Li$_3$ScBi$_2$ (I-42d) / r2SCAN / density ρ: 5.19 g/cm3 / E$_{hull}$ (compound itself excluded from the hull): 34 meV/atom / E$_{coh}$: 2.89 eV/atom
zircon-type ScVO4 (I41/amd) / r2SCAN / density ρ: 3.78 g/cm3 / E$_{hull}$ (compound itself excluded from the hull): -55 meV/atom / E$_{coh}$: 6.48 eV/atom; vs observed: density 3600 kg/m³, or 3.6 g/cm³
CsMn$_3$ZnSb$_3$ (Pma2) / r2SCAN / formation enthalpy: -0.3 eV/atom
Li$_7$Pd (P-6m2) / r2SCAN / density ρ: 1.91 g/cm3 / E$_{hull}$ (compound itself excluded from the hull): 35 meV/atom / E$_{coh}$: 2.00 eV/atom / total DOS at the Fermi energy: 0.38 per eV per atom